{"formula": "aqueous [Cu(NH3)5(H2O)]³⁺ ion", "case": "triplet state, octahedral geometry", "xc": "ωB97M-V/SMD//B3LYP-D4 with 12 explicit outer waters", "total outer-water charge (IAO) [e]": 0.46}